Simulation summary

crystal, case, theory, ionization energy [eV]
Ga₂O₃, "(100)-oriented film, thickness ≈ 12 Å, In substituted for the outermost Ga", HSE06@PBE, 7.9